Calculated properties

At the DD-PBE0 on HSE06 geometries level, vanadium (V, which isn't a vacancy) on Si's site next to a vacancy of C in 4H-SiC (P63mc) (4H polytype, charge +1, spin 1, on the hexagonal site of C and the hexagonal site of Si, about C3v symmetry, nucleus: Si with 4 C at 1.88 to 1.91 Å, 5.23 Å from the atom with the most spin, mean of 6 alike) (remark: rough, as it's sensitive to the k-mesh; the isotropic part lacks core polarization) shows a ²⁹Si isotropic hyperfine coupling constant of -1.10 MHz and an anisotropic HF interaction constant b for ²⁹Si (defined by A∥ = a + 2b) of -0.56 MHz. At the DD-PBE0 on HSE06 geometries level, a substitutional Ga impurity paired with a substitutional Au impurity (Ga_{Si}–Au_{Si}) in diamond cubic silicon (charge 0, spin 1, about C3v symmetry, nucleus: Si with 3 Si at 2.34 to 2.37 Å and 1 Ga at 2.39 Å, 4.01 Å from the atom with the most spin, mean of 3 alike) (remark: the ground state is unsure; the isotropic part lacks core polarization) shows a ²⁹Si isotropic hyperfine coupling constant of -6.12 MHz and an anisotropic HF interaction constant b for ²⁹Si (defined by A∥ = a + 2b) of -2.06 MHz. At the r²SCAN on HSE06 geometries level, Li in an interstitial position paired with a Ga-for-Si substitution (Li_{i}–Ga_{Si}) in α-quartz silica (P3221, trigonal) (charge -1, spin 1/2, about C1 symmetry, nucleus: Si with 4 O at 1.58 to 1.64 Å, 3.39 Å from the atom with the most spin) (remark: this charge is never the stable one; the isotropic part lacks core polarization) shows a ²⁹Si isotropic hyperfine coupling constant of -15.3 MHz and an anisotropic HF interaction constant b for ²⁹Si (defined by A∥ = a + 2b) of -0.52 MHz. At the r²SCAN on HSE06 geometries level, an Al-for-Si substitution paired with an Al-for-Si substitution (Al_{Si}–Al_{Si}) in hafnon (hafnium silicate) (charge -1, spin 1/2, about Cs symmetry, nucleus: Si with 4 O at 1.62 to 1.63 Å, 3.95 Å from the atom with the most spin) (remark: this charge is never the stable one; the isotropic part lacks core polarization) shows a ²⁹Si isotropic hyperfine coupling constant of 1.05 MHz and an anisotropic HF interaction constant b for ²⁹Si (defined by A∥ = a + 2b) of -0.17 MHz. At the r²SCAN on HSE06 geometries level, a F-for-O substitution paired with a F-for-O substitution (F_{O}–F_{O}) in orthorhombic disilicon dinitride oxide (Cmc21, orthorhombic) (charge -1, spin 1/2, about Cs symmetry, nucleus: Si with 3 N at 1.77 to 1.80 Å and 2 F at 1.89 to 1.91 Å, with the most spin, mean of 2 alike) (remark: this charge is never the stable one; the isotropic part lacks core polarization) shows a ²⁹Si isotropic hyperfine coupling constant of -297 MHz and an anisotropic HF interaction constant b for ²⁹Si (defined by A∥ = a + 2b) of -24.4 MHz. At the r²SCAN on HSE06 geometries level, Mg on C's site next to Si on C's site in C (Fd-3m) (charge -1, spin 1/2, about Cs symmetry, nucleus: Si with 4 C at 1.83 to 1.94 Å and 1 Mg at 2.22 Å, part of the defect, 1.94 Å from the atom with the most spin) (remark: the isotropic part lacks core polarization) shows a ²⁹Si isotropic hyperfine coupling constant of 3.73 MHz and an anisotropic HF interaction constant b for ²⁹Si (defined by A∥ = a + 2b) of -3.38 MHz. According to r²SCAN on HSE06 geometries, a Re-for-Si substitution (Re_{Si}) in β-silicon nitride (P63/m, hexagonal) (charge +1, spin 1, about Cs symmetry, nucleus: Si with 4 N at 1.71 to 1.74 Å, 3.01 Å from the atom with the most spin, mean of 2 alike) (remark: the isotropic part lacks core polarization) has a ²⁹Si isotropic hyperfine coupling constant of -11.5 MHz and an anisotropic HF interaction constant b for ²⁹Si (defined by A∥ = a + 2b) of -1.23 MHz. According to r²SCAN on HSE06 geometries, Cr on Si's site in zinc-blende SiGe (F-43m) (an ordered alloy, charge -1, spin 3/2, about C3v symmetry, nucleus: Si with 4 Ge at 2.40 Å, 7.85 Å from the atom with the most spin, mean of 6 alike) (remark: may be spin-contaminated; the isotropic part lacks core polarization) has a ²⁹Si isotropic hyperfine coupling constant of 1.84 MHz and an anisotropic HF interaction constant b for ²⁹Si (defined by A∥ = a + 2b) of 0.33 MHz.